According to HSE06 on r2SCAN geometries, a Ga atom (bonded to 5 O at 1.86 to 1.96 Å) in amorphous InGaZnO4 (defect-free, quenched sample 6) (remark: such values missed their lab check; a learned potential made the glass) has a C_Q(⁷¹Ga) of 11.8 MHz.